TaRu3Al2 [P4/mmm] / DFT-r2SCAN / unsigned quadrupole coupling constant (QCC) of Al: 1.05 MHz / highest-frequency Al NQR line: 0.314 MHz